Calculated properties

## amorphous SiO2 with 4.1 OH per nm², diethyl sulfide adsorbed, 1.45 nm² cell
ωB97M-V//r²SCAN+rVV10 results
remark: not checked against measurements; one patch of a glass that a learned potential made; the slab has a lower form
molecular adsorption energy (negative if bound): -0.96 eV

## Ru(0001) (clean surface), (2,4-dimethylpentadienyl)(ethylcyclopentadienyl)ruthenium adsorbed on a full inhibitor layer of butanethiol (bound by BuSH → C4H9S* + ½ H2; 5.7 per nm²), less one molecule per cell,, 1.57 nm² cell
optB88-vdW//r²SCAN+rVV10 results
remark: not checked against measurements
molecular adsorption energy (negative if bound): -0.82 eV

## TiN (100), bare, WF6 adsorbed on a full inhibitor layer of aniline (bound by aniline → C6H6N* + ½ H2; 4.5 per nm²), 1.78 nm² cell
optB88-vdW//r²SCAN+rVV10 results
remark: not checked against measurements
molecular adsorption energy (negative if bound): -0.65 eV

## W(110) (clean surface), HfCl4 adsorbed on a full inhibitor layer of trimethoxy(propyl)silane (bound by Si(nPr)(OMe)3 → SiC5H13O2* + CH2O* + ½ H2; 2.0 per nm²), 1.48 nm² cell
r²SCAN+rVV10 results
remark: not checked against measurements
molecular adsorption energy (negative if bound): -1.98 eV

## amorphous Al2O3 with 7.2 OH per nm², MoCl5 adsorbed on a full inhibitor layer of HCOOH (bound by HCOOH + OH* → CHO2* + H2O; 4.5 per nm²), less one molecule per cell,, 1.11 nm² cell
HSE06-D3(BJ)//r²SCAN+rVV10 results
remark: not checked against measurements; one patch of a glass that a learned potential made; the slab has a lower form
molecular adsorption energy (negative if bound): -1.59 eV

## non-crystalline HfO₂ with 6.7 surface OH groups per square nanometer, (cyclopentadienyl)tris(dimethylamido)hafnium adsorbed on a full inhibitor layer of butanoic acid (bound by nPrCOOH + OH* → C4H7O2* + H2O; 5.0 per nm²), 1.19 nm² cell
optB88-vdW//r²SCAN+rVV10 results
remark: not checked against measurements; one patch of a glass that a learned potential made
molecular adsorption energy (negative if bound): -1.07 eV

## NH₂/NH-terminated amorphous Si₃N₄ (4.3 NH₂/nm², 4.3 NH/nm²), bis(cyclopentadienyl)ruthenium adsorbed on a full inhibitor layer of acetic acid (bound by AcOH + NH2* → C2H3O2* + NH3; 4.3 per nm²), less one molecule per cell,, 1.16 nm² cell
optB88-vdW//r²SCAN+rVV10 results
remark: not checked against measurements; one patch of a glass that a learned potential made; the slab has a lower form
molecular adsorption energy (negative if bound): -0.97 eV

## Cu(111) (clean surface), AlCl3 adsorbed, 0.88 nm² cell
r²SCAN+rVV10 results
molecular adsorption energy (negative if bound): -1.62 eV

## bare Mo(110), MoOCl4 adsorbed on a full inhibitor layer of 3-hexyne (bound by hexyne → C6H9* + ½ H2; 3.3 per nm²), 1.54 nm² cell
optB88-vdW//r²SCAN+rVV10 results
remark: not checked against measurements; the adsorbed precursor is ionized, so this holds only at about one per cell
molecular adsorption energy (negative if bound): -1.81 eV

## non-crystalline Ta₂O₅ with 4.7 surface OH groups per square nanometer, HfCl4 adsorbed on a full inhibitor layer of ethanol (bound by EtOH + OH* → C2H5O* + H2O; 4.7 per nm²), less one molecule per cell,, 1.27 nm² cell
ωB97M-V//r²SCAN+rVV10 results
remark: not checked against measurements; one patch of a glass that a learned potential made; the slab has a lower form
molecular adsorption energy (negative if bound): -1.56 eV

## bare tetragonal W2N(001), of the β-Mo2N type, aniline adsorbed, 1.46 nm² cell
rev-vdW-DF2//r²SCAN+rVV10 results
remark: not checked against measurements; its electronic state is in doubt; the slab has a lower form
molecular adsorption energy (negative if bound): -3.05 eV